DFT results

1. TaSbSe₅ in Pm: DFT (PBEsol) (remark: doubtful: it relaxed to a cell whose proportions differ from the given one's by over 8%; without LO-TO splitting) top optical phonon 268 cm-1